Simulation summary

PW91 run on ordered AlSe0.5S0.5, nanosheet (remark: doubtful) finished: conduction band minimum below the vacuum level = 4.04 eV
GGA-PBEsol run on SbInSeTe2, sheet (remark: doubtful) finished: conduction band minimum below the vacuum level = 4.32 eV